| crystal | symmetry | system | method | electron affinity χ [eV] |
|---|---|---|---|---|
| ordered In0.4Al0.6P0.6As0.4 | Cm | (010)-oriented surface, film thickness 6.1 Å | r2SCAN | 4.79 |
| CdSn2O2Br2 | - | substitutional N impurity at the O site (N_O) in a sheet, 16.7% N-doped | PBEsol | 5.52 |
| Sr5SnSe6 | C2/m | (010) surface, 6.5 Å film | PBEsol | 2.42 |
| InAl2P2As | I-4m2 | (100)-oriented surface, film thickness 4.0 Å | r2SCAN | 3.44 |
| BaZnCl4 | Pbcn | (001) surface, 3.4 Å film | r2SCAN+D4 | 2.27 |
| ordered Hg0.75Zn0.25Te | R3m | (11-20)-oriented surface, film thickness 11.3 Å | N12 | 4.08 |
| Cd2ZnSeTe2 | Cm | (010) surface, 8.8 Å film | r2SCAN | 3.74 |
| Sc2CF2 | R-3m | atomically thin sheet, 2 layers thick | rev-vdW-DF2 | 4.18 |